Calculated properties

Q: What does DFT-HSE06 give for the F–N complex (F_i–N_O) in m-zirconium(IV) oxide (charge -1, spin 1/2, on the O site with 3 Zr at a mean 2.09 Å, about C1 symmetry, nucleus: Zr with 6 O at 2.05 to 2.32 Å and 1 N at 2.18 Å, 2.18 Å from the atom with the most spin) (remark: this charge is never the stable one)?
A: The quadrupole coupling eQVzz/h of ⁹¹Zr is -33.4 MHz, the field-gradient asymmetry η is 0.54, the net spin on the atom (in its Voronoi cell) is -0.009 electrons, the net s spin on the atom (in its PAW sphere) is -0.003 electrons and the net d spin on the atom (in its PAW sphere) is -0.010 electrons.